{"compound": "La4PdSe2S", "space_group": "P2/m", "method": "r²SCAN+rVV10", "nearest neighbours (La–Pd) [Å]": 2.94, "nearest neighbours (La–S) [Å]": 2.95, "nearest neighbours (La–Se) [Å]": 3.02}
{"compound": "Au3GeBi2", "space_group": "Imm2", "method": "r²SCAN", "width of hyperbolic range [eV]": 0.00, "mean interband ε2 from 800 to 2500 nm": 64}
{"compound": "SrCr5Se8", "space_group": "Cm", "method": "r²SCAN", "elastic constant (C44) [GPa]": 28.5, "elastic constant (C55) [GPa]": 31.9, "elastic constant (C66) [GPa]": 27.7, "elastic constant (C15) [GPa]": 7.9, "elastic constant (C25) [GPa]": 8.1, "elastic constant (C35) [GPa]": 11.4}
{"compound": "Ti5AuGa4", "space_group": "P4/mmm", "method": "r²SCAN", "states at the Fermi level [per eV per atom]": 0.61}